Computed values

According to r2SCAN+rVV10, the reaction O-H* + SiH3Me → O-SiH2Me* + H2 (SiH3Me = methylsilane) on a-SiO₂ (4.1 OH/nm²) (1.45 nm² cell) (remark: one patch of a glass that a learned potential made; the slab has a lower form) has a lower bound on the magnitude of the imaginary vibrational frequency at the transition state of 870 cm⁻¹ and a zero-point correction to the TS energy referenced to the separated reactants of -0.09 eV.